First-principles data

| formula | symmetry | case | functional | VBM depth below vacuum [eV] |
|---|---|---|---|---|
| LuNaO₂ | I4₁/amd, No. 141 | (001) surface plane, 5.0 Å thick | DFT-HSE06 | 5.60 |